We ran RPBE on r²SCAN geometries on tin diffusing by the vacancy mechanism in HfB<sub>2</sub> (P6/mmm) (replacing hafnium, with a hafnium-site vacancy as its partner) (remark: the same calculation in r2SCAN missed its lab check; may not be converged with the cell's size; an upper bound) and found that its diffusion activation energy at constant vacancy concentration is 4.85 eV. When lanthanum diffusing by the vacancy mechanism in Al<sub>2</sub>Pt (Fm-3m) (replacing aluminum, with an aluminum-site vacancy as its partner) is calculated with RPBE on r²SCAN geometries (remark: the same calculation in r2SCAN missed its lab check; may not be converged with the cell's size), the diffusion activation energy at constant vacancy concentration is 0.04 eV. We ran PBEsol on r²SCAN geometries on Rh migration by the vacancy mechanism in NiSi2 (Fm-3m) (on Si's site, paired with a vacancy of Si) (remark: the same calculation in r2SCAN missed its lab check; a lower, disordered structure isn't counted; may not be converged with the cell's size; an upper bound) and found that its diffusion activation energy at constant vacancy concentration is 1.90 eV. When vanadium diffusing by the vacancy mechanism in NbB<sub>2</sub> (P6/mmm) (replacing niobium, with a niobium-site vacancy as its partner) is calculated with PBEsol on r²SCAN geometries (remark: the same calculation in r2SCAN missed its lab check), the diffusion activation energy at constant vacancy concentration is 5.88 eV. When Be migration by the vacancy mechanism in TiTaN2 (I41/amd) (an ordered alloy, on N's site, paired with a vacancy of N) is calculated with DFT-r2SCAN (remark: this method missed its lab check), the diffusion activation energy at constant vacancy concentration is 2.45 eV. We ran RPBE on r²SCAN geometries on Cr migration by the vacancy mechanism in ZrSi2 (Cmcm) (on Zr's site, paired with a vacancy of Zr, axes c < a < b) (remark: the same calculation in r2SCAN missed its lab check; may not be converged with the cell's size; an upper bound) and found that its diffusion activation energy at constant vacancy concentration is 3.73 eV. When yttrium diffusing by the vacancy mechanism in Al<sub>2</sub>Cu (I4/mcm) (replacing aluminum, with an aluminum-site vacancy as its partner) is calculated with RPBE on r²SCAN geometries (remark: the same calculation in r2SCAN missed its lab check; an upper bound), the diffusion activation energy at constant vacancy concentration is 0.56 eV. We ran optB86b-vdW on r²SCAN geometries on calcium diffusing by the vacancy mechanism in Ti<sub>2</sub>N (P4<sub>2</sub>/mnm) (replacing titanium, with a titanium-site vacancy as its partner) (remark: the same calculation in r2SCAN missed its lab check) and found that its diffusion activation energy at constant vacancy concentration is 1.95 eV. We ran RPBE on r²SCAN geometries on yttrium diffusing by the vacancy mechanism in TiB<sub>2</sub> (P6/mmm) (replacing titanium, with a titanium-site vacancy as its partner) (remark: the same calculation in r2SCAN missed its lab check; may not be converged with the cell's size) and found that its diffusion activation energy at constant vacancy concentration is 5.67 eV. When tungsten diffusing by the vacancy mechanism in AlRh (Pm-3m) (replacing aluminum, with an aluminum-site vacancy as its partner) is calculated with optB86b-vdW on r²SCAN geometries (remark: the same calculation in r2SCAN missed its lab check), the diffusion activation energy at constant vacancy concentration is 3.11 eV. When Fe migration by the vacancy mechanism in TaN (P-6m2) (on N's site, paired with a vacancy of N) is calculated with PBEsol on r²SCAN geometries (remark: the same calculation in r2SCAN missed its lab check; may not be converged with the cell's size; a lower path may be missing), the diffusion activation energy at constant vacancy concentration is 1.41 eV. When niobium diffusing by the vacancy mechanism in TiSi (Pnma) (Ti-site substitution plus Ti vacancy, b < c < a cell convention) is calculated with RPBE on r²SCAN geometries (remark: the same calculation in r2SCAN missed its lab check), the diffusion activation energy at constant vacancy concentration is 3.56 eV. When potassium diffusing by the vacancy mechanism in V<sub>2</sub>N (P-31m) (replacing vanadium, with a vanadium-site vacancy as its partner) is calculated with DFT-r2SCAN (remark: this method missed its lab check), the diffusion activation energy at constant vacancy concentration is 1.67 eV. We ran DFT-r2SCAN on Ag migration by the vacancy mechanism in ScAl (Pm-3m) (on Al's site, paired with a vacancy of Al) (remark: this method missed its lab check; the whole cell distorts, so it may depend on the cell's size; an upper bound) and found that its diffusion activation energy at constant vacancy concentration is 2.73 eV. We ran PBEsol on r²SCAN geometries on Pd migration by the vacancy mechanism in W2C (P-31m) (on W's site, paired with a vacancy of W) (remark: the same calculation in r2SCAN missed its lab check) and found that its diffusion activation energy at constant vacancy concentration is 2.76 eV. When silver diffusing by the vacancy mechanism in Al<sub>3</sub>Ni<sub>2</sub> (P-3m1) (replacing aluminum, with an aluminum-site vacancy as its partner) is calculated with DFT-r2SCAN (remark: this method missed its lab check; an upper bound), the diffusion activation energy at constant vacancy concentration is 0.80 eV.